Simulation summary

tetragonal Pt2CuH2 (platinum copper hydride) (space group I4/mmm), (001) slab
functional: r2SCAN
remark: on (001), nearest to Pt
barrier to splitting gaseous H2 in r2SCAN: 0.066 eV
transition-state energy for splitting H2 in r2SCAN: 0.07 eV
energy of H2's fragments side by side in r2SCAN: -1.04 eV

hexagonal SmPt3Zn2 intermetallic (space group P6/mmm)
functional: r2SCAN
volume: 17.5 Å³/atom

orthorhombic TaNiSi (tantalum nickel silicide) (space group Pnma)
functional: r2SCAN+rVV10
volume: 13.2 Å³/atom

BiSb3Te6 (space group Pmc21)
functional: r2SCAN+rVV10
shear modulus: 9 GPa
Young's modulus: 23 GPa
experimental value: Bi0.5Sb1.5Te3 (alloy, R-3m): shear modulus 21.1 GPa (initial sample before powdering, 4 mass% excess Te, ultrasonic), Young's modulus 51 GPa (polycrystal, melt spun, plasma activated sintered, pulse-echo)